Computed values

compound	symmetry	theory	volume [Å³/atom]
TiWO5	Cmcm	DFT-r2SCAN	12.8
CoMgGe	P4/nmm	DFT-r2SCAN	15.2
LiYbAs	Pnma	DFT-r2SCAN	19.9
NaBH₃	C2/m	DFT-PBEsol	9.5
CaAg₂GeS₄	I222	DFT-r2SCAN	21.9
Zn2B2O5	P-1	DFT-r2SCAN	9.6
RuP2S2	Cmce	DFT-r2SCAN	16.4
TlPdCsAs₂	Imma	DFT-r2SCAN	34.7
YNiIr3Zn	P-6m2	DFT-r2SCAN	16.2
SrNa₂SbH	P4₂/mmc	r²SCAN+rVV10	23.4
CoY₂Te₆	Amm2	r²SCAN+rVV10	27.5
BiTlO₂	Pm	DFT-HSE06	22.2